DFT results

DFT-r2SCAN gives KAg₂GeF₈ (No. 2) a formation energy from the elements of -2.2 eV per atom.

DFT-r2SCAN predicts that Ba5CaAu3 (P2/m) has a formation energy from the elements of -0.6 eV per atom.

DFT-r2SCAN predicts that La₂NiScSe₅ (No. 36) has a formation energy from the elements of -1.9 eV per atom.

r²SCAN+U predicts that ZrV₂F₈ (No. 12) has a formation energy from the elements of -3.4 eV per atom.

DFT-r2SCAN predicts that Sr₃PtSn₂ (No. 62) has a formation energy from the elements of -0.8 eV per atom.

DFT-r2SCAN gives CaCu₉Cd₂ (No. 127) a formation energy from the elements of -0.1 eV per atom.

DFT-r2SCAN predicts that Rh₃Pt₁₂Zn (No. 123) has a formation energy from the elements of -0.1 eV per atom.

DFT-r2SCAN gives Hf3Pt2CuZn3 (P-62m) a formation energy from the elements of -0.7 eV per atom.

DFT-r2SCAN gives La₃AcZr₄O₁₄ (No. 166) a formation energy from the elements of -3.8 eV per atom.

DFT-r2SCAN gives Ca₂AgSi₃ (No. 70) a formation energy from the elements of -0.5 eV per atom.

DFT-r2SCAN predicts that MgZrTi2C (P4/mmm) has a formation energy from the elements of -0.4 eV per atom.

DFT-r2SCAN predicts that Ni5Cu2Zn2 (C2/m) has a formation energy from the elements of -0.1 eV per atom.

DFT-r2SCAN predicts that Cr₂Pt₆B (No. 225) has a formation energy from the elements of -0.3 eV per atom.

DFT-r2SCAN gives Ca₃Ni₄Si₄ (No. 217) a formation energy from the elements of -0.6 eV per atom.

DFT-r2SCAN gives NbW8 (I4/mmm) a formation energy from the elements of 0.0 eV per atom.

DFT-r2SCAN predicts that Mg₂Pd₂Al (No. 15) has a formation energy from the elements of -0.6 eV per atom.

DFT-r2SCAN gives Sc3RuGa2Al3 (P-62m) a formation energy from the elements of -0.7 eV per atom.

r²SCAN+rVV10 gives C₆H₄Cl₂N₂NiO (No. 13) a formation energy from the elements of -0.1 eV per atom.

DFT-r2SCAN predicts that SmZn₁₂ (No. 139) has a formation energy from the elements of -0.2 eV per atom.

r²SCAN+rVV10 gives Li₆CaI₈ (No. 225) a formation energy from the elements of -1.5 eV per atom.

DFT-r2SCAN predicts that silicon dicarbodiimide (No. 224) has a formation energy from the elements of -0.2 eV per atom.

DFT-r2SCAN gives Ti₆RhPd₅ (No. 71) a formation energy from the elements of -0.6 eV per atom.

DFT-r2SCAN predicts that LaCe₃N₄ (No. 65) has a formation energy from the elements of -1.7 eV per atom.

r²SCAN+U predicts that Li₄VCl₆F (No. 160) has a formation energy from the elements of -2.0 eV per atom.